Simulation summary

amorphous InGaZnO₄ with one O atom replaced by N, O site with Ga–O = 2.02 Å and In–O = 2.11, 2.16, 2.29 Å before defect formation / HSE06 (relaxed in HSE06) (remark: a learned potential made the glass; not checked against measurements, and a related check on crystals missed; the RPA puts such levels lower in energy; one site in one model; includes a lasting rearrangement of the glass) / (+1/-1) level's depth below the conduction band minimum 0.99 eV